[HSE06] RbKCd2As2 in P-3m1, (11-20) surface, 9.0 Å film: E_vac − E_CBM = 2.77 eV
[PBEsol] gamma′-Ni3Al in Pm-3m, Li substituting for Al, 1 in 8: DOS within ~0.4 eV of EF = 1.006 states/eV per atom, total spin magnetic moment of the cell = 6.715 μB, maximum site-projected spin moment = 0.326 μB
[HSE06] hexagonal CaAuAs in P6₃mc, (11-20) slab, slab thickness = 6.6 Å: E_vac − E_CBM = 2.96 eV
[LDA] trigonal MgAs₂O₆ in P-31m, (11-20) slab, slab thickness = 9.6 Å: ionization energy = 7.86 eV
[optB88-vdW] ordered Hf₀.₅Zr₀.₅Zn₂, (100) slab, ~8 Å thick ({11-20} of the parent hexagonal lattice), outermost Zn replaced by Hg: DOS within ~0.2 eV of EF = 0.778 states/eV per atom
[optB88-vdW] tetragonal WIr₅Al₄ in P4/mmm: DOS within ~0.2 eV of EF = 0.255 states/eV per atom
[r²SCAN+D3(BJ)-ATM] triclinic ordered In₁.₅Ga₄.₅Al₆GeAs₁₁ in P1, short dopant–dopant distance (remark: doubtful: the reference from which the result counts may be unsound): binding energy Eb of the defect pair (negative for attraction) = -0.422 eV
[SG4] monoclinic Sc₆PAs₅ in C2/m, (010) slab, slab thickness = 11.4 Å (remark: doubtful: it includes the strain energy of another functional's geometry): γ_surf = 1.49 J/m^2